Simulation summary

Within r2SCAN+rVV10, the reaction O-H* + AlCl3 → O-AlCl2* + HCl (first ligand exchange) on amorphous SiO2 with 4.1 OH per nm² (1.45 nm² cell) (remark: one patch of a glass that a learned potential made) is found to have a Bader charge of the reacting Al atom at the transition state of 2.53 e and a Bader charge of the reacting Cl atom at the transition state of -0.63 e.
Within r2SCAN+rVV10, Zn/Ti co-substituted GaN in the layered hexagonal phase, kept flat, with cation-site fractions of 16.7% and 16.7%, respectively (stress-free, one quasi-random Ga32Zn8Ti8N48 cell) is found to have a volume per cation site of 22.33 Å³ and a c/a ratio of 1.377.
Al on Hf's site in monoclinic HfO2 (P21/c) (charge -1, no free-carrier scattering, 1e20 defects/cm³, axes a < b < c) was studied in PBEsol (partly with r2SCAN force constants) + T-matrix and Boltzmann transport (remark: the same calculation in r2SCAN missed its lab check on dopants that give free carriers; the defect's scattering is probably a little low; the host's anharmonic force constants fit less well than usual), where its lattice thermal conductivity at 300 K (along a) equals 11.1 W/(m K), its lattice thermal conductivity at 300 K (along b) equals 12.7 W/(m K) and its lattice thermal conductivity at 300 K (perpendicular to a and b) equals 9.74 W/(m K).
RuO$_3$* → RuO$_2$* + O* on Ru(0001) precovered with 9.8 O/nm² (1.02 nm² cell) was studied in harmonic transition-state theory on optB88-vdW//rev-vdW-DF2 (remark: the same calculation in rev-vdW-DF2 missed its lab check on clean surfaces' barriers; any barrier to entering the layer is left out), where its log10 of the reaction probability per collision from the gas (300 °C, if the layer doesn't block it) equals 0.0.
Within rev-vdW-DF2//r2SCAN+rVV10, the reaction OH(surface) + 1/2 F2(g) → F(surface) + 1/2 O2(g) + 1/2 H2(g) on rearranged form of amorphous InGaZnO4 with OH, after replacing 3.4 OH per nm² by F (1.16 nm² cell) (remark: not checked against measurements; one patch of a glass that a learned potential made) is found to have a mean reaction energy (from zero up to this coverage) of -0.51 eV.
An O atom (bonded to 2 In, 1 Ga and 1 Zn; 3.55 Å from the defect) at interstitial H (charge -1; as a hydroxyl; nearest metals Zn at 2.5 Å, Ga at 2.8 Å, In at 2.8 Å, In at 3.0 Å and In at 3.0 Å) in amorphous In-Ga-Zn oxide (In:Ga:Zn = 2:1:1) was studied in r²SCAN (remark: such values missed their lab check; a learned potential made the glass; it may ionize in a larger cell; metals trap two of the electrons, and in HSE06 such forms are almost never as stable as charge +1), where its quadrupole coupling C_Q of ¹⁷O equals -3.85 MHz and its field-gradient asymmetry η equals 0.33.
A Zn atom (bonded to 4 O; 3.87 Å from the defect) at an O vacancy (charge 0; the missing O was bonded to 3 In and 1 Zn; nearest metals Zn at 1.9 Å, In at 2.1 Å, In at 2.2 Å, In at 2.7 Å and Zn at 3.3 Å) in amorphous indium zinc oxide with an atomic In:Zn ratio of 1:1 was studied in r²SCAN (remark: such values missed their lab check; a learned potential made the glass; the structure isn't a minimum in HSE06; it may ionize in a larger cell), where its quadrupole coupling C_Q of ⁶⁷Zn equals 19.5 MHz and its field-gradient asymmetry η equals 0.72.
Within ωB97M-V//ωB97X-D3(BJ), the reaction Ti(O)H$_2$(g) → Ti(O)H(g) + H(g) (remark: not checked against measurements) is found to have a bond dissociation energy at 0 K of 2.57 eV.
the isolated neutral Re–Re diatomic system (lowest electronic state found, classical scattering by the repulsive part of the potential, by centre-of-mass energy) was studied in scalar-relativistic LDA (remark: not checked against measurements), where its momentum-transfer cross section (at 100 eV) equals 4.97 Å², its momentum-transfer cross section (at 300 eV) equals 3.48 Å², its momentum-transfer cross section (at 1000 eV) equals 2.14 Å² and its momentum-transfer cross section (at 3000 eV) equals 1.28 Å².
Within r2SCAN+rVV10, the etch step (*Ge)2(*GeH)Si(OH) + H2O(g) → (*Ge)2Si(OH)2 + *GeH2 (H2O breaking the Si-Ge dimer bond) on Si0.5Ge0.5(100)-(2×1), with one H on each dimer atom (at the Si that starts bonded to O at 1.66, Ge at 2.39, Ge at 2.39 and Ge at 2.46 Å, whose 2.46 Å bond breaks, 1.22 nm² cell) (remark: one random arrangement of the alloy) is found to have a Si-O distance at the transition state (a bond that the reaction forms) of 1.88 Å, a Ge-H distance at the transition state (a bond that the reaction forms) of 2.35 Å, a O-H distance at the transition state (a bond that the reaction breaks) of 0.99 Å and a Si-Ge distance at the transition state (a bond that the reaction breaks) of 3.11 Å.
Within PBEsol, S replacing W at the coincidence heterointerface of the tetragonal polymorph of WSi$_2$, (110) face, and the N-terminated (111) face of TiN (one solute atom per 0.71 nm², matched at 4:9 surface cells, rotated by 0.2°, TiN strained by 1.2% and 0.4%) (remark: not checked against measurements; an idealized interface, with no sites tried inside the TiN; the solute relaxes over 1 Å off that site) is found to have a segregation energy from a substitutional site in bulk WSi2 (negative if bound) (most stable site) of -3.76 eV.
Within LDA on PBEsol geometries, randomly distributed Al_Ta substitutional defects in tetragonal Al$_3$Ta (I4/mmm, No. 139) (D022 structure, 6.2 per 100 lattice sites, or 25% of the Ta sites) is found to have a density of states at the Fermi level of 0.30 states/(eV atom).
A carbon–nitrogen defect pair (CO–NO) in β-Ga$_2$O$_3$ (C2/m, No. 12) (charge +3, at a 3-fold site of O, C1 symmetry, local vibrational mode: the highest of 2, shared by the defect's C and N) was studied in r²SCAN (remark: its lab check passed, but had no case like this; the structure may be metastable in r2SCAN), where its harmonic wavenumber equals 1493 cm-1, its harmonic wavenumber (¹⁵N in place of ¹⁴N at the defect's N) equals 1472 cm-1 and its harmonic wavenumber (¹³C in place of ¹²C at the defect's C) equals 1461 cm-1.
Within ωB97M-V/C-PCM//B3LYP-D4, the aqueous cleavage of the Ga-O bond of Ga(OH)2(H2O)-OZn(OH)(H2O)2 (a cluster model of an oxide of In, Ga, Zn or Sn, such as IGZO or ITO) by oxalic acid (3 further explicit waters, etchant at 1 mol/L, a path on which the metal first binds the new group) (remark: this method missed its lab check; rough, as its top isn't a saddle; the metal has fewer neighbors than in many solids, so may react far more easily than its film; the metal may hold too few waters; ωB97M-V's barriers on metals are below measured ones; forms with a further bridge, which can be much lower, were left out) is found to have a Gibbs energy barrier at 25 °C (largest rise from the reactants or any minimum reached first) of 37.2 kJ/mol and a log10 of the Eyring rate per bond in s⁻¹ (25 °C, 1 mol/L of etchant) of 6.3.
Within ωB97M(2)//PBE0-D3(BJ), the gas-phase reaction SbH2(iPr) → SbH + C3H8 (remark: not checked against measurements; the products need a change of spin) is found to have an activation enthalpy at 298 K (one step) of 173.6 kJ/mol.
dissociative electron attachment to gas-phase CF$_2$I$_2$ yielding CFI$_2$⁻ + F was studied in CCSD(T)//ωB97X-D3(BJ) (remark: not checked against measurements), where its thermochemical threshold energy at 0 K equals 2.17 eV.